Simulation summary

Compound; Symmetry; Case; Method; Result
V2FeB2; P4/mbm, No. 127; -; r²SCAN; total magnetic moment per atom 0.00 Bohr magnetons per atom
Cr2Rh5; C2/c, No. 15; (31-2) surface; r²SCAN; work function φ 4.75 eV